With r2SCAN+D3(BJ)-ATM, we obtain for Cs2YLuS4 (P-3m1) (on the lattice of Cs2LaLuS4) (remark: without LO-TO splitting) an ω_max(Γ) of 287 1/cm.
With PBEsol, we obtain for triclinic AlSnInSc (P1̄) a density of states within about 0.4 eV of the Fermi energy of 0.458 states/eV per atom.
With HSE06, we obtain for rhombohedral ordered Si₀.₅Ge₀.₅ (R3̄m) (ε_biax = +3% in the (112̄0) plane) a calculated energy gap of 0.69 eV. As measured, Si0.5Ge0.5 (alloy, amorphous) has an optical gap of 1.43 eV (film, hydrogenated a-Si,Ge:H, about 50 at.% Ge, magnetron sputtered, Tauc plot).
Calculations on Cs2RbIr3S6 (Cm) with PBEsol yield a vt (polycrystal) of 2.389 km s⁻¹ and a Debye characteristic temperature from elastic data of 285.1 K.